First-principles data

r2SCAN run on Li2MnReO6 (space group R3) finished: cell volume per atom = 9.6 Å³ per atom
r2SCAN+rVV10 run on Tl2ThCl6 (space group P312) finished: theoretical density = 4.77 g/cm^3, atomisation energy per atom = 3.99 eV per atom